First-principles data

Crystal  Space group  Theory  Lowest optical phonon at the zone centre (negative if imaginary) [cm⁻¹]
BaAgZn2Ga  Imm2  PET-OMAD-S (machine-learned potential)  42.90
Hf2ZrTe3H6  Cm, No. 8  DFT-PBEsol  111.2
Ag2CuGaF6  C2/m, No. 12  DFT-r2SCAN  24.44
Ca6Si2O  Fm-3m, No. 225  SG4  -68.26